DFT results

[r2SCAN] bulk Si (Fd-3m) containing Cd_Si defects at a site fraction of 1.56% (7.7×10²⁰ cm⁻³), regularly spaced neutral dopants, constrained to the pristine r2SCAN cell (remark: not checked against measurements): calculated bandgap shift caused solely by the dopants' lattice strain = 0.013 eV